Computed values

r2SCAN+rVV10 run on H-terminated Si(100)-(2×1) (one H per dimer atom), Ga atom (in Cl3Ga; bonded to 3 Cl, and to Si of the surface) of reacted GaCl3 (inserted into a surface Si-Si bond), at a coverage of 0.85/nm² (remark: other products may be lower) finished: minimum Ga–Cl bond length = 2.15 angstrom, distance from Ga to its farthest bonded Cl neighbor = 2.56 angstrom, length of the Ga-Si bond to the substrate = 2.37 angstrom, height h above the top non-H atom of the adsorbate-free slab = 2.3 angstrom